First-principles data

compound	symmetry	method	plasma frequency (r2SCAN, with any SOC correction) [eV]
Cu2Sb	P4/nmm	the bands' velocities (r²SCAN, with PBEsol's spin-orbit correction)	6.37
Rh6SnW	P4/mmm	the bands' velocities (r²SCAN, with PBEsol's spin-orbit correction)	4.30
HfNi4P2	P4_2/mnm	the bands' velocities (r²SCAN, with PBEsol's spin-orbit correction)	3.33
merenskyite (PdTe2)	-	the bands' velocities (r²SCAN, with PBEsol's spin-orbit correction)	4.96